formula  case  functional  remark  ΔH vs. AbbA BccB stacking (energy at zero pressure) [meV per unit cell]
a parallel bilayer of GaSe midway between AbbA BccB and AbbA CaaC stacking  under a vertical pressure of 4 GPa, sites lettered from the bottom, anions in capitals  HSE06-D3(BJ) on r2SCAN+rVV10 geometries  not checked against measurements; sensitive to the layer spacing, which this method didn't relax  55.72